Ga0.59Sn0.41O1.705 glass was studied in r²SCAN+rVV10 (remark: a learned potential made the glass), where its electronic dielectric constant equals 3.95 and its static dielectric constant equals 14.0.